With DD-RSH-CAM, we obtain for a tungsten interstitial defect (Wᵢ) in ordered ZnSe₀.₂₅S₀.₇₅ (space group No. 215) (an ordered alloy) (remark: a lower state may be missing; this method missed its lab check on levels) a photoluminescence linewidth at 300 K for recombination of a valence-band hole with the defect in charge state +1 of 0.31 eV.